Calculated properties

Crystal & Space group & Case & Functional & Remark & Result & experiment \\
\hline
AlBr2N2Nb & Pm, monoclinic & - & WC & doubtful: it includes the strain energy of another functional's geometry & ΔEf -0.93 eV per atom & - \\
BiGa3InPSb2 & Cm, monoclinic & - & PET-OMAD-S (machine-learned potential) & - & cell volume per atom 28.3 Å3/atom & - \\
AgAlCu2Li4 & R-3m, rhombohedral & - & DFT-PBEsol & - & N(E) within ~0.2 eV of EF 0.350 states/eV per atom & - \\
tricobalt tetroxide (Co3O4) & Fd-3m, cubic & Zn_Co (4-fold site), 1 in 12 & DFT-PBEsol & - & unit-cell parameter a 7.992 Å; average distance from the impurity site to the 4 nearest atoms 1.939 Å; lattice volume change on a per-atom basis 0.742 % & - \\
BaSrZrTiO6 & F-43m & - & DFT-PBEsol & - & computed electronic band gap 2.40 eV & - \\
Al2InGaO6 & R3 & - & MACE-MPA-0+D3(BJ) (machine-learned potential) & - & K0 201 GPa & - \\
O7Sc2SiTi & Cm, monoclinic & - & rigid-ion Morse (force field) & without LO-TO splitting & highest optical phonon frequency at Γ 1001 cm-1 & - \\
Mo2CSi & Pmn21 & (100) surface, 6.0 Å film & DFT (LDA) & - & N(E) within ~0.2 eV of EF 0.507 states/eV per atom & - \\
GaInSe2 & - & ultrathin sheet & DFT-PBE & - & valence band maximum below the vacuum level 5.90 eV & - \\
SiGe & C2/m & (001) surface, 13.4 Å film, hydrogen-capped & DFT (r2SCAN) & - & computed electronic band gap 1.18 eV & Si0.5Ge0.5 (alloy, amorphous): optical gap 1.43 eV (film, hydrogenated a-Si,Ge:H, about 50 at.% Ge, magnetron sputtered, Tauc plot) \\
Li2Mg2O5Sr2 & P-3m1, trigonal & V_O (q = 0) (next to 6 Sr), 33-atom cell & DFT-PBE & - & average outward movement of the atoms coordinating the defect site 0.041 Å; maximum displacement of a host atom from its unrelaxed position 0.042 Å & - \\
α-GaHO2 & - & (010)-oriented surface, 6.0 Å film & HSE06@PBE & - & valence band maximum below the vacuum level 8.75 eV & - \\
Pb2TiHfO6 & Pmm2 & neutral O interstitial, 30-atom cell, from the pure elements & SCAN & doubtful: it includes the strain energy of another functional's geometry & formation energy 1.18 eV & - \\
hafnium disulphide (HfS2) & P6_3/mmc, hexagonal & ultrathin sheet, 1 layer & DFT-PBEsol & - & EA 6.12 eV & - \\
GePt2Si & Pmma, orthorhombic & (100)-oriented surface, 9.9 Å film & revPBE & doubtful: it includes the strain energy of another functional's geometry & surface formation energy 0.39 J m⁻² & - \\
Hf4S16TiZr3 & P-3m1, trigonal & - & r2SCAN+D3(BJ) & - & cell volume per atom 22.1 Å3/atom & - \\
awaruite (FeNi3) & - & (111)-oriented surface, 6.1 Å film & revPBE & - & work function 4.87 eV & - \\
Bi3SbSe3Te3 & - & V_Te (q = 0) (next to 3 Bi) in a sheet, 20-atom cell & revPBE & doubtful & valence band maximum below the vacuum level 4.72 eV & - \\
Cu2Li2SeTe & P4mm, tetragonal & Bi_Te, 1 in 4 & DFT (r2SCAN) & - & unit-cell parameter a 4.009 Å; length of lattice vector c 6.544 Å; average distance from the impurity site to the 9 nearest atoms 2.789 Å; lattice volume change on a per-atom basis 0.222 % & - \\
Zn2PI & R3m & sheet, 3 layers & r2SCAN+D3(BJ) & doubtful & valence band maximum below the vacuum level 4.01 eV & - \\
hcp Mn & P63/mmc & (0001) surface, 12.0 Å film & DFT-PBE & doubtful & computed electronic band gap 0.00 eV & bulk Mn (β, P4132): band gap 0 eV (metallic, no gap) \\
AlAsInSb & R3m, rhombohedral & (11-20)-oriented surface, 8.6 Å film & DFT (LDA) & - & EA 4.28 eV & - \\
AlAs2B & - & slab cut parallel to the (11-20) plane, about 9 Å thick ({110} on the underlying cubic axes), with P for the outermost As & DFT-PBE & - & valence band maximum below the vacuum level 4.98 eV & - \\
Tl2As2TiS6 & P-3 & (10-10) surface, 17.2 Å film & PW91 & - & EA 4.30 eV & - \\